DFT results

Task: estimate the HISS result for Ti5Ge (Cmmm).
Answer: calculated bandgap energy 0.00 eV

Q: What does HSE06 give for the (010) surface of Sc6Se5S (C2/m) (17.1 Å film)?
A: The calculated bandgap energy is 0.00 eV.

Q: What does PBEsol give for a (100)-oriented film of Sr2Ni3 (roughly 8 angstroms thick)?
A: The calculated bandgap energy is 0.00 eV.

Q: What does HSE06 give for a (010)-oriented Pd5Se surface (C2/m, No. 12) (8.7 Å thick layer)?
A: The calculated bandgap energy is 0.00 eV.

Task: estimate the EV93 result for a (010)-oriented Hf5Zn surface (Cmmm, No. 65) (19.4 Å thick layer).
Answer: calculated bandgap energy 0.00 eV

Q: What does HSE06 give for a (001)-oriented film of CsF2 (roughly 11 Å in thickness, outermost F sites occupied by Br)?
A: The calculated bandgap energy is 0.00 eV.

Task: estimate the HISS result for a (100)-oriented La4SnSe3 surface (I4/mmm, No. 139) (12.3 Å thick layer).
Answer: calculated bandgap energy 0.00 eV

Q: What does HSEsol give for the (110) surface of RhAsS (P213) (4.1 Å film)?
A: The calculated bandgap energy is 0.61 eV.
Measurements on bulk RhAsS (phase not stated) find a band gap of 1.2 eV.